compound & system & method & remark & result \\
\hline
the reaction CHCO* → CH* + CO* on Ir(211) & - & r2SCAN+rVV10//rev-vdW-DF2 & not checked against measurements & reaction energy (each species adsorbed separately) -1.15 eV \\
vitreous Si$_{2}$N$_{2}$O & reaction Si-O + HBr → Si-Br + H-O of one molecule with one Si-O bond, attack on Si bonded to 3 O and 1 N, cleaving one typical 1.6 Å bond to O that bridges 2 Si at 145° & r2SCAN on r2SCAN+rVV10 geometries & the same calculation in r2SCAN+rVV10 missed its lab check on reaction energies; a learned potential made the glass; other bonds change too; the attacked bond doesn't fully break & reaction energy (from the free gas and the empty glass, negative if favourable) 2.78 eV \\
the reaction Rh(C2H4)(acac)* → Rh(acac)* + C2H4* on Rh(211) & acac: acetylacetonate & rev-vdW-DF2 & this method puts whole depositions too far uphill & reaction energy (each species adsorbed separately) -0.40 eV \\
native oxide of molybdenum, modeled as amorphous MoO$_{3}$ with 4.1 OH per nm² & reaction Hf(NMe2)4 → Hf(NMe2)3* + NMe2* (Hf(NMe2)4 = tetrakis(dimethylamido)hafnium) at a full inhibitor layer of (dimethylamino)trimethylsilane (bound by SiMe3(NMe2) + H* → SiC3H9* + C2H7N; 2.7 per nm²), less one molecule per cell,, lateral cell area: 1.46 nm² & optB88-vdW//r2SCAN+rVV10 & not checked against measurements; one patch of a glass that a learned potential made & reaction energy (from the separated reactants to the adsorbed products) -1.34 eV \\
SiI$_{2}$N(CH$_{3}$)$_{2}$* → N(CH$_{3}$)$_{2}$* + SiI$_{2}$* on Si-terminated tetragonal WSi$_{2}$(112) & - & rev-vdW-DF2 & not checked against measurements; a pose with a barely broken bond is lower & reaction energy (each species adsorbed separately) 0.01 eV \\
OH-terminated amorphous SiO$_{2}$ (4.1 OH nm⁻²) & reaction [C5H9O2]* + HfCl4 → Cl* + [C5H9O2]HfCl3 at a full inhibitor layer of pivalic acid (bound by tBuCOOH + OH* → C5H9O2* + H2O; 2.8 per nm²), lateral cell area: 1.45 nm² & HSE06-D3(BJ)//r2SCAN+rVV10 & not checked against measurements; one patch of a glass that a learned potential made; the slab has a lower form & reaction energy (from the separated reactants to the adsorbed products) -0.78 eV; reaction energy (from the separated reactants to the separated products) 0.27 eV \\
bare Mo(110) surface & reaction HfCl4 → HfCl3* + Cl*, lateral cell area: 1.12 nm² & rev-vdW-DF2//r2SCAN+rVV10 & not checked against measurements; the product is barely a minimum & reaction energy (from the separated reactants to the adsorbed products) -2.85 eV \\
the reaction HCl* → Cl* + H* on Ni/Si-terminated NiSi(010) (axes b < a < c) & - & r2SCAN+rVV10//rev-vdW-DF2 & not checked against measurements & reaction energy (each species adsorbed separately) -1.82 eV \\
dissociation of adsorbed SiCl into adsorbed Cl and adsorbed Si on the Si-terminated CoSi$_{2}$(111) surface & - & optB88-vdW//rev-vdW-DF2 & not checked against measurements & reaction energy (each species adsorbed separately) 0.25 eV \\
otherwise H-terminated Si(001)-(2×1) with rebonded SB steps & reaction CH3* + H* → CH4(g) (recombinative desorption) at the two atoms of the upper terrace's last dimer (Si-CH3 and Ge-H), 4.73 nm² slab cell & rev-vdW-DF2//r2SCAN+rVV10 & not checked against measurements & reaction energy (to the separated products) 1.28 eV; reaction energy (to the adsorbed products, before desorption) 1.13 eV; desorption energy of the gaseous product 0.16 eV \\
*CH$_{3}$C(CH)CHC(C)CH$_{2}$ + *O → *CH$_{3}$C(C)CHC(C)CH$_{2}$ + *OH on Ru(10-15) & - & r2SCAN+rVV10//rev-vdW-DF2 & not checked against measurements & reaction energy (each species adsorbed separately) -0.64 eV \\
the reaction Ti(CH3CH(CH2)CH3)F3* → TiF3* + CH3CH(CH2)CH3* on Al-terminated Al3Ti(110) & - & optB88-vdW//rev-vdW-DF2 & this method puts whole depositions too far uphill & reaction energy (each species adsorbed separately) 0.56 eV \\
the reaction acac* → CH3CCHC(CH3)O* + O* on Al/Sc-terminated Al3Sc(111) & acac: acetylacetonate & optB88-vdW//rev-vdW-DF2 & not checked against measurements & reaction energy (each species adsorbed separately) -1.75 eV \\
the reaction HMe-amd* → Me-amd* + H* on Al/Ni-terminated NiAl(110) & HMe-amd: N,N'-dimethylacetamidine, Me-amd: N,N'-dimethylacetamidinate & rev-vdW-DF2 & not checked against measurements & reaction energy (each species adsorbed separately) -0.33 eV \\
the reaction SiClCH3* → CH3* + SiCl* on Si-terminated NiSi2(111) & - & rev-vdW-DF2 & not checked against measurements & reaction energy (each species adsorbed separately) -0.17 eV \\
the reaction Ti(NH2)F2* → TiF2* + NH2* on N/Ti-terminated TiN(100) & - & optB88-vdW//rev-vdW-DF2 & this method puts whole depositions too far uphill & reaction energy (each species adsorbed separately) 0.98 eV \\
amorphous SiOCN with 11 at.% H (Si$_{40}$O$_{40}$N$_{18}$C$_{10}$H$_{14}$ model) & reaction Si-C + NH3 → Si-NH2 + H-C of one molecule with one Si-C bond, at one 1.98 Å bond picked for a low transition state and for a low product, with the attacked Si bonded to 2 O, 1 N and 1 C, and the leaving C to 2 H and 2 Si at angles of 97°, 109° and 140° to the bond & r2SCAN+rVV10 & this method missed its lab check on reaction energies; the glass is a bond-switching model & reaction energy (from the free gas and the empty glass, negative if favourable) -2.58 eV \\
bare Cu(111) surface & reaction BuCN → C5H8N* + H* (by C-H scission; BuCN = pentanenitrile), lateral cell area: 0.88 nm² & RPBE//r2SCAN+rVV10 & not checked against measurements & reaction energy (from the separated reactants to the adsorbed products) 1.37 eV \\
the reaction P2* → 2 P* on Al/Ir-terminated IrAl(110) & - & RPBE//rev-vdW-DF2 & not checked against measurements; an adsorbate's atoms are at most weakly bonded to each other & reaction energy (each species adsorbed separately) -0.10 eV \\
CH$_{2}$NH_ad → CH$_{2}$N_ad + H_ad on TiSi$_{2}$(021) (C49 phase, Si termination, axes b > c > a) & - & RPBE//rev-vdW-DF2 & not checked against measurements; the surface itself rearranges & reaction energy (each species adsorbed separately) -0.12 eV \\
C$_{6}$H$_{6}$* → cyclo[CCHCHCHCHCH]* + H* on the W(110) surface & - & optB88-vdW//rev-vdW-DF2 & not checked against measurements & reaction energy (each species adsorbed separately) -0.04 eV \\
borophosphosilicate glass with a 3:2:14 molar ratio of boron to phosphorus to silicon (model composition Si$_{28}$B$_{6}$P$_{4}$O$_{75}$) & reaction P=O + H2O → P(OH)-OH of one molecule with one P=O bond, lowest located in a site search for this bond type & rev-vdW-DF2 on r2SCAN+rVV10 geometries & the same calculation in r2SCAN+rVV10 missed its lab check on reaction energies; the glass is a bond-switching model & reaction energy (from the free gas and the empty glass, negative if favourable) -0.84 eV \\
amorphous Si$_{3}$N$_{4}$ surface with 4.3 NH$_{2}$ nm⁻² and 4.3 NH nm⁻² & reaction N-H* + Hf(NMe2)4 → N-Hf(NMe2)3* + HNMe2 (Hf(NMe2)4 = tetrakis(dimethylamido)hafnium) at a full inhibitor layer of HCOOH (bound by HCOOH + NH2* → CHO2* + NH3; 4.3 per nm²), lateral cell area: 1.16 nm² & r2SCAN+rVV10 & not checked against measurements; its edge-sharing tetrahedra may be unusually reactive; one patch of a glass that a learned potential made; the separated products may be too high; the slab has a lower form & reaction energy (from the separated reactants to the separated products) -0.87 eV \\
reaction Co(Cp)* → Co(cyclo[CCHCHCHCH])* + H* on Al/Co-terminated CoAl(110) & - & r2SCAN+rVV10//rev-vdW-DF2 & this method puts whole depositions too far uphill; the energy of spin polarization is rev-vdW-DF2's; the slab's lower magnetic state isn't used & reaction energy (each species adsorbed separately) 0.18 eV \\
reaction Ta((CH3)3CNH)(NH3)* → Ta((CH3)3CNH2)(NH2)* on N-terminated ε-TaN(10-11) & - & RPBE//rev-vdW-DF2 & this method puts whole depositions too far uphill & reaction energy (each species adsorbed separately) -0.45 eV \\
4H-polytype SiC, (0001) surface with bilayer steps, remaining dangling bonds terminated by H & reaction SiH3* + H* → SiH2* + H2(g) (elimination from an adsorbed fragment; the group's H leaves with the other site's H, and its Si atom bonds to that site) at two neighbouring atoms of a step's edge (C-SiH3 and C-H), 2.62 nm² slab cell & rev-vdW-DF2//r2SCAN+rVV10 & not checked against measurements & reaction energy (to the separated products) 2.26 eV; reaction energy (to the adsorbed products, before desorption) 2.20 eV; desorption energy of the gaseous product 0.06 eV \\
formation of AlF* and N(CH$_{3}$)$_{2}$* from Al(N(CH$_{3}$)$_{2}$)F* on the RuAl(100) surface terminated by aluminum & - & rev-vdW-DF2 & this method puts whole depositions too far uphill & reaction energy (each species adsorbed separately) 0.75 eV \\
the reaction cyclo[CCHCHCHCH]* → cyclo[CCCHCHCH]* + H* on Si-terminated TaSi2(10-12) & - & rev-vdW-DF2 & not checked against measurements; the surface itself rearranges & reaction energy (each species adsorbed separately) -0.26 eV \\
clean Si(001) 2×1 & reaction SnCl4(g) → SnCl3* + Cl* (dissociative adsorption; the two halves go to the two atoms of one dimer) at whichever two nearby dimer atoms give the lowest path (bare Si and bare Si), 2.36 nm² slab cell & RPBE//r2SCAN+rVV10 & not checked against measurements & reaction energy (from the separated reactants to the product) -2.42 eV \\
the reaction CH3CHCH2* → CH3CHCH* + H* on Si-terminated NbSi2(10-12) & - & r2SCAN+rVV10//rev-vdW-DF2 & not checked against measurements & reaction energy (each species adsorbed separately) -0.25 eV \\
the reaction Mo(NH3)Br* → Mo(NH3)* + Br* on Mo/N-terminated β-Mo2N(001) & - & rev-vdW-DF2 & this method puts whole depositions too far uphill & reaction energy (each species adsorbed separately) 0.04 eV \\
the reaction Ti(CH3CH(CH3)O)2* → Ti(CH3CH(CH3)O)(CH3C(CH3)O)* + H* on Al-terminated γ-TiAl(110) & - & RPBE//rev-vdW-DF2 & this method puts whole depositions too far uphill; may include the slab's own magnetism & reaction energy (each species adsorbed separately) 0.56 eV \\